First-principles data

Compound & Space group & System & Method & Remark & Result \\
\hline
Pt(001) on Hf-terminated SrHfO$_{3}$(101) & - & - & r²SCAN+rVV10 with HSE06 band edges & - & electron barrier 3.31 eV \\
Zr(0001)/1L BiOCl & - & - & r²SCAN+rVV10 & the sheet didn't stay whole & unrelaxed work of separation 4.75 J/m²; spacing 1.84 Å; work function of the contact 4.36 eV; change of vacuum level on adding the sheet 3.16 eV \\
Bi$_{2}$Te$_{2}$Se/PtSeTe van der Waals heterostructure & - & - & HSE06 with r²SCAN's spin-orbit shift & unreliable, as it has next to no gap & theoretical lower sheet's gap 1.13 eV \\
Ga$_{4}$SbAs$_{3}$ & P$\bar{4}$3m & - & r²SCAN+rVV10 & - & bulk modulus 69 GPa \\
MnIr(112)/Sb$_{2}$S$_{3}$(101) interface, coincidence cell 2 & - & - & r²SCAN+rVV10 with HSE06 band edges & this method failed a lab check: a barrier's change between two metals on one substrate & electron barrier 1.30 eV; hole barrier 0.481 eV \\
film of cubic CdSe(110) on Ag$_{3}$PO$_{4}$(110) & - & - & r²SCAN+rVV10 & - & work of separation 0.804 J/m²; shortest distance across 2.24 Å; interface dipole 0.294 eV \\
film of FeAl$_{6}$(001) on InGaN$_{2}$(010) [wurtzite (10-10)] & - & - & r²SCAN+rVV10 & this method failed a lab check: work of separation & work of separation 2.47 J/m² \\
Pt(111)/1L PdSe$_{2}$ & - & - & r²SCAN+rVV10 & the sheet didn't stay whole & unrelaxed work of separation 1.75 J/m²; spacing 2.20 Å; work function of the contact 5.85 eV; change of vacuum level on adding the sheet -0.755 eV \\
film of Pd(111) on GdNbO$_{4}$(110), coincidence cell 2 & - & - & r²SCAN+rVV10 & this method failed a lab check: work of separation & work of separation 1.22 J/m² \\
P3m1 CuScS2(11-20) on P63/mmc WSe2(0001) & - & - & r²SCAN+rVV10 & - & work of separation 0.378 J/m²; shortest distance across 3.16 Å; interface dipole 0.282 eV \\
huttonite (ThSiO$_{4}$) & - & (011) surface & r2SCAN & - & surface energy 0.8 J/m2 \\
BaSiN$_{2}$(010) with a BaMg$_{2}$Sb$_{2}$(10$\bar{1}$1) overlayer & - & - & r²SCAN+rVV10 with HSE06 band edges & - & valence offset (film less substrate) 0.937 eV; conduction offset (film less substrate) -2.03 eV \\